## InB3P4 (No. 115)
HISS results
theoretical band gap: 0.97 eV

## MoW3Te8 (P-6m2)
HSE results
theoretical band gap: 1.41 eV

## NbWMo2Se8 (niobium tungsten molybdenum selenide) (No. 25)
HSE06+D3(BJ) results
theoretical band gap: 0.00 eV

## MgAl2O4 spinel (Fd-3m), -2% biaxial strain in the (110) plane
rMGGAC results
theoretical band gap: 6.66 eV

## chalcopyrite copper gallium sulfide, -0.75% biaxial strain parallel to (001)
HSE results
theoretical band gap: 2.17 eV
experimental value: unstrained CuGaS2 (chalcopyrite, I-42d): band gap = 2.4 eV (direct)

## K2TlTaSe4 (potassium thallium tantalum selenide) (No. 121)
ωB97X results
theoretical band gap: 7.38 eV

## Zn2GeSiSb4 (I-4)
PBE0 results
theoretical band gap: 1.28 eV

## intermetallic V6RuMo (No. 38)
vdW-DF2 results
theoretical band gap: 0.00 eV

## Fr2CdH4 (I4/mmm), +3.6% shear strain between [001] and [110]
r²SCAN+D3(BJ) results
theoretical band gap: 1.93 eV

## wurtzite ZnSe (P63mc)
HSEsol results
theoretical band gap: 2.32 eV
experimental value: band gap = 2.8 eV (wurtzite, 300 K, direct)

## intermetallic HfZr2 (No. 191), (0001) plane strained biaxially by -1.5%, remaining dimensions unchanged
HSE results
theoretical band gap: 0.00 eV
experimental value: unstrained HfZr2 (phase not stated): band gap = 0 eV (a metal, no gap)

## ScCoIr2B2 (scandium cobalt iridium boride) (No. 66), +1% biaxial strain parallel to (010)
LDA results
theoretical band gap: 0.00 eV